wurtzite CdTe (P63mc), (10-10)-oriented surface, 8.1 Å thick layer by DFT-LDA (remark: doubtful: it includes the strain energy of another functional's geometry) -> surface energy 0.3 J/m2
TiNb2CN2 (Imm2), (010)-oriented surface, 4.3 Å thick layer by DFT (PBE) (remark: doubtful: it includes the strain energy of another functional's geometry) -> surface energy 1.4 J/m2
orthorhombic PtSi, (010)-oriented surface, 3.6 Å thick layer by PET-OMat-S (machine-learned potential) -> surface energy 1.1 J/m2
CdBe4S3Se2 (R3m), (11-20)-oriented surface, 3.6 Å thick layer by r2SCAN meta-GGA -> surface energy 0.3 J/m2
RhPb2 (I4/mcm), (101)-oriented surface, 11.0 Å thick layer by DFT (PBEsol) -> surface energy 0.7 J/m2
Ta2O5 (Cmmm), (010)-oriented surface, 13.1 Å thick layer by optB88-vdW (remark: doubtful: it includes the strain energy of another functional's geometry) -> surface energy 1.0 J/m2
ZnSnTe3 (R3m), (11-20)-oriented surface, 4.2 Å thick layer by DFT (PBEsol) -> surface energy 0.1 J/m2
Pb2SeTe (R-3m), (11-20) surface, 4.4 Å film by DFT (PBE) (remark: doubtful: it includes the strain energy of another functional's geometry) -> surface energy 0.2 J/m2
RbC8 (P6/mmm), (10-10)-oriented surface, 8.5 Å thick layer by MACE-MPA-0 (machine-learned potential) -> surface energy 2.5 J/m2
Ni2AuSn (Fm-3m), (110)-oriented surface, 8.6 Å thick layer by DFT (PBE) (remark: doubtful: it includes the strain energy of another functional's geometry) -> surface energy 0.9 J/m2
delta-WN (P-6m2), (11-20) surface, 7.2 Å film by r²SCAN+rVV10 (remark: doubtful: it includes the strain energy of another functional's geometry) -> surface energy 2.4 J/m2
HfTaC2 (P4/mmm), (110)-oriented surface, 4.5 Å thick layer by PET-OMat-S (machine-learned potential) -> surface energy 1.6 J/m2
α-PbO2-type GeO2 (Pbcn), (100)-oriented surface, 4.3 Å thick layer by rigid-ion Morse (force field) -> surface energy 2.7 J/m2
L12 PtNi3, (111)-oriented surface, 6.3 Å thick layer by DFT (PBE) -> surface energy 1.8 J/m2
PdNiSi2 (P21), (100) surface, 13.4 Å film by PET-OMat-S (machine-learned potential) -> surface energy 0.8 J/m2
Ag3SnP7 (P21/m), (010) surface, 11.0 Å film by DFT (PBEsol) -> surface energy 1.0 J/m2